Mo (110), bare, (2,4-dimethylpentadienyl)(ethylcyclopentadienyl)ruthenium adsorbed, A = 1.12 nm² per cell by r²SCAN+rVV10 (remark: crowded by its periodic images; the adsorbed molecule has a nearly broken bond) → molar entropy of adsorption (harmonic) at 250 °C and 1 bar -209 J/(mol K)
amorphous HfO2 with 6.7 OH per 100 Å² of surface, tetrakis(dimethylamido)molybdenum adsorbed, A = 1.19 nm² per cell by r²SCAN+rVV10 (remark: a structure isn't fully relaxed; one patch of a glass that a learned potential made) → molar entropy of adsorption (harmonic) at 250 °C and 1 bar -295 J/(mol K)
silicon (100) surface, 2×1 dimer reconstruction, with one hydrogen atom on each dimer atom, MoO2Cl2 adsorbed, A = 1.18 nm² per cell by r²SCAN+rVV10 (remark: a lower, reacted state exists) → molar entropy of adsorption (harmonic) at 250 °C and 1 bar -163 J/(mol K)
wurtzite CoO(0001) with 5.7 bridging OH per nm² (a model of cobalt's native oxide), bis(cyclopentadienyl)dimethylhafnium adsorbed, 1.40 nm² cell by r²SCAN+rVV10 → molar entropy of adsorption (harmonic) at 250 °C and 1 bar -186 J/(mol K)